r²SCAN run on MoSeTe in P6_3mc, No. 186 finished: theoretical direct band gap = 1.379 eV
HSE run on Sn2BiTaO6 in Pmm2 finished: theoretical direct band gap = 2.626 eV